{"formula": "NiGeP3(010) slab", "sg": "Cc", "case": "film thickness 21.1 Å", "xc": "r²SCAN", "specific surface energy [J m⁻²]": 0.80}